DFT results

rev-vdW-DF2 run on FMnO (Pnma, #62), -1.5% biaxial strain in the (100) plane, other dimensions held finished: net magnetic moment μ = 1.33 μ_B/atom